We ran GAM on HgCd3S4 [P-43m, #215] (remark: without LO-TO splitting) and found that its highest zone-center phonon frequency is 261 cm-1. We ran DFT-PBEsol on Ga2Ru [Fddd, #70] ((100) biaxial strain, ε = +2%) (remark: without LO-TO splitting) and found that its highest zone-center phonon frequency is 273 cm-1. When Sn4NiIr [P4/mmm, #123] is calculated with PET-OMat-S (machine-learned potential) (remark: without LO-TO splitting), the highest zone-center phonon frequency is 173 cm-1. We ran DFT-PBEsol on InCoSc2 [P4/mmm, #123] ((100) biaxial strain, ε = -0.5%) (remark: without LO-TO splitting) and found that its highest zone-center phonon frequency is 261 cm-1.